DFT results

Within SevenNet-l3i5+D3(BJ) (machine-learned potential), tetragonal SiS2 [I-42d] is found to have a single-crystal elastic constant C44 of 35.31 GPa, a Poisson's ratio νH in the Hill approximation of 0.215, a polycrystalline P-wave velocity of 4.731 km s⁻¹, a polycrystalline transverse sound velocity of 2.849 km s⁻¹ and a Debye temperature from elastic constants of 338.2 K.
Within DFT-PBE, In3Ga2Al3N8 [P3m1] is found to have a unit cell dimension a of 3.312 Å and a cell parameter along the c axis of 21.71 Å.
Within DFT (LDA), RhCo(11-20) surface [P-6m2] (t_film = 9.2 Å) is found to have a DOS near EF (about ±0.2 eV) of 1.744 states/eV per atom, a spin polarization ratio near the Fermi energy of -19.51 % and a max. atomic spin moment ms of 1.860 μB.
wurtzite AlP(10-10) surface [P63mc] (t_film = 6.7 Å) was studied in PET-OMAD-S (machine-learned potential), where its surface energy per unit area equals 0.88 J/m^2.
ordered Mg0.25Zn0.75O(11-20) surface [P3m1] (t_film = 8.0 Å) was studied in DFT (LDA), where its ⟨dNN⟩ equals 1.901 Å, its film thickness t from the outermost nuclear positions equals 6.452 Å and its min. internuclear distance equals 1.839 Å.
Ti3CN2(001) surface [Immm] (t_film = 9.1 Å) was studied in DFT-PBE, where its DOS near EF (about ±0.2 eV) equals 0.502 states/eV per atom.
PdPtF6(11-20) surface [R-3] (t_film = 10.5 Å) was studied in DFT-PBEsol, where its ionisation energy equals 7.94 eV.
Within DFT-PBEsol, In2Al2BAs5 [Cm] is found to have a mean atomic volume of 22.6 Å³/atom.
Au4Ag [R-3m] was studied in EAM (force field), where its single-crystal elastic constant C44 equals 25.16 GPa.
Al3PAs2(100) surface [I-4m2] (t_film = 4.0 Å) was studied in DFT-HSE06, where its electron affinity χ equals 3.51 eV.
Within MACE-MPA-0+D3(BJ) (machine-learned potential), LuGaO3(11-20) surface [R3c] (t_film = 8.1 Å) is found to have a surface energy per unit area of 1.50 J/m^2.
InCu3O2 [R-3m] was studied in MACE-MPA-0 (machine-learned potential) (remark: without LO-TO splitting), where its ω_max(Γ) equals 610 cm⁻¹.
Within DFT-PBEsol, TaWN2(11-20) surface [P3m1] (t_film = 6.0 Å) (remark: doubtful: it includes the strain energy of another functional's geometry) is found to have a surface energy per unit area of 1.52 J/m^2.
Within LAK, WP [P-6m2] is found to have a DOS near EF (about ±0.4 eV) of 0.349 states/eV per atom.
MoRu(11-20) surface [P-6m2] (t_film = 12.3 Å) was studied in DFT-PBEsol, where its surface energy per unit area equals 2.96 J/m^2.
Within DFT-PBEsol, NaGdSSe(11-20) surface [R3m] (t_film = 6.1 Å) is found to have a surface energy per unit area of 0.89 J/m^2.
Within DFT-PBE, ordered In0.4Al0.6P0.4As0.6(11-20) surface [R3m] (t_film = 8.1 Å) is found to have a computed min. direct gap of 1.555 eV.
Within DFT-r2SCAN, LaRu2Al2B [P4/mmm] is found to have a DOS near EF (about ±0.4 eV) of 0.376 states/eV per atom.
Within DFT-PBEsol, HfSnGeSi3N8 [Pm] is found to have an E_form of -0.75 eV per atom.
ordered W0.5Mo0.5O3 [Pmn21] was studied in DFT-PBE, where its mh* (harmonic average over directions) equals 1.795 mₑ.
AuAg2(0001) surface [P-3m1] (t_film = 21.7 Å) was studied in DFT-r2SCAN, where its vacuum work function equals 4.54 eV.
ScInAlGaO6 [R3] was studied in MACE-MPA-0 (machine-learned potential), where its single-crystal elastic constant C44 equals 74.73 GPa, its ω_max(Γ) of the simulation cell equals 640.2 cm⁻¹, its E_mix (ref. ScInAl2O6 and ScInGa2O6, both R3) equals 3.924 meV/atom, its Poisson's ratio νH in the Hill approximation equals 0.290, its polycrystalline P-wave velocity equals 7.115 km s⁻¹ and its polycrystalline transverse sound velocity equals 3.868 km s⁻¹.
The (100) surface of TaNbTe8 [P422] (19.9 Å film) was studied in DFT-PBE, where its surface energy per unit area equals 0.09 J/m^2.
Within DFT-PBEsol, Ta at a substitutional site (Ta_Mo) in Mo (x_Ta = 12.5%) (remark: doubtful: differences from other cells or methods may come from unequal k-meshes, smearings or other settings) is found to have a DOS near EF (about ±0.4 eV) of 0.548 states/eV per atom.